{"compound": "bare Cu(100)", "system": "ordered monolayer of the phosphonic acid C12H27O3P (R-PO(OH)2 → RPO3H* + ½ H2, R = dodecyl), 5.26 molecules per nm², 2 per cell", "method": "BEEF-vdW on rev-vdW-DF2 geometries", "remark": "this kind of calculation missed its lab check; such changes were mostly too negative; a proton has passed between the heads, so the equation gives their average form", "work function shift ΔΦ on coating [eV]": -0.68}
{"compound": "bare monoclinic HfO2(001)", "system": "ordered monolayer of the carboxylic acid C19H38O2 (R-COOH → RCOO* + H*, R = octadecyl, H* on a surface anion), 3.79 molecules per nm², 1 per cell", "method": "optB88-vdW on rev-vdW-DF2 geometries", "remark": "this kind of calculation missed its lab check; such changes were mostly too negative; includes a rearrangement of the surface", "coating-induced work function change Δφ from the vacuum level shift under flat-band conditions [eV]": -1.79}